DFT results

[B1WC] triclinic RbScZnBr3Cl3 [P1, no. 1] (remark: doubtful: it includes the strain energy of another functional's geometry): energy of mixing from RbScZnBr6 and RbScZnCl6 in the P312 structure = 0.721 meV/atom